First-principles data

Au1 Cu1 Rb2 Se2 (#12) | SevenNet-0 (machine-learned potential) | polycrystalline shear modulus in the Voigt-Reuss-Hill approximation 6.98 GPa | Young's modulus (Voigt–Reuss–Hill average) 18.26 GPa | Hill-averaged Poisson ratio 0.307 | polycrystalline P-wave velocity 2.317 km/s | transverse wave speed c_T in a polycrystalline solid 1.222 km/s | Debye temperature (elastic) 124.5 K
TaMoS3Te (P3m1), -1% biaxial strain in the (0001) plane | r2SCAN+rVV10 (remark: doubtful: a missing or small moment may come from starting with too little spin, or none) | average DOS within approximately ±0.2 eV of the Fermi level 0.784 states/eV per atom | max. atomic spin moment m_s 0.000 Bohr magnetons
Nb2CuAl3 (R-3m) | DFT-HSE06 | calculated VBM–CBM gap 0.00 eV
As2 Cd1 K4 (#166), under 6 GPa | LAK | directionally averaged hole effective mass (harmonic mean) 2.266 m0
Hf1 N4 Nb1 Zr2 (#25) | OFR2 (remark: doubtful: it includes the strain energy of another functional's geometry) | ΔH_f -1.78 eV/atom
Al3 Ge1 La1 (#107) | DFT-HSE06 (remark: without LO-TO splitting) | highest phonon wavenumber at q = 0 (without LO–TO splitting) 347 cm^-1
Hf3 N1 Zr1 (#221) | MACE-MPA-0 (machine-learned potential) | K_0 144 GPa
Al3 As2 P1 (#44), (001) biaxial strain, ε = +1.5% | TASK | calculated VBM–CBM gap 2.26 eV